Formula; Space group; System; Theory; Mean shift of ¹⁷O [ppm]; Largest span of ¹⁷O's shielding [ppm]
In3IrB4O12; P-1; element: O; GIPAW in r²SCAN-L, on the structure from r²SCAN; 25; 280